Calculated properties

C12 Cu2 Li5 (space group P-3m1)
functional: DFT-PBE
average volume per atom: 11 Å^3/atom

Cu1 La2 Ni1 O6 (space group R-3), double counting: fixed, kelvin: 600
functional: PBEsol+DMFT at 600 K with a fixed double counting
proportion of states on the magnetic ions at the poorer edge of the DMFT band gap, defined as 0 if the gap is absent or set by a broad band: 0.0 %